Calculated properties

According to transition-state theory on rev-vdW-DF2//r2SCAN+rVV10, (dimethylamino)trimethylsilane adsorbed on hydroxylated rutile SnO2(110), with 4.7 terminal OH and 4.7 bridging OH per nm² (1.29 nm² cell) (remark: not checked against measurements; a lower, reacted state exists; sensitive to the slab's thickness) has an Arrhenius activation energy for molecular desorption (250 °C) of 0.62 eV, a log10 of the first-order rate constant for molecular desorption in s⁻¹ at 150 °C of 10.4, a log10 of the first-order rate constant for molecular desorption in s⁻¹ at 250 °C of 11.8 and a log10 of the first-order rate constant for molecular desorption in s⁻¹ at 350 °C of 12.7.

According to transition-state theory on optB88-vdW//r2SCAN+rVV10, NH3 adsorbed on a full inhibitor layer of bis(dimethylamino)dimethylsilane (bound by SiMe2(NMe2)2 + H* → SiC4H12N* + C2H7N; 0.7 per nm²) on methylated a-SiO2 representing SiOCH, with surface densities of 2.8 nm⁻² for Si-CH3 and 1.4 nm⁻² for OH (1.45 nm² cell) (remark: r2SCAN+rVV10 missed its lab check on layers' densities and losses; one patch of a glass that a learned potential made; the slab may have a lower form) has an Arrhenius activation energy for molecular desorption (250 °C) of 0.30 eV, a log10 of the first-order rate constant for molecular desorption in s⁻¹ at 150 °C of 10.4, a log10 of the first-order rate constant for molecular desorption in s⁻¹ at 250 °C of 11.1, a log10 of the first-order rate constant for molecular desorption in s⁻¹ at 350 °C of 11.6 and a log10 of the first-order rate constant for molecular desorption in s⁻¹ at 450 °C of 11.9.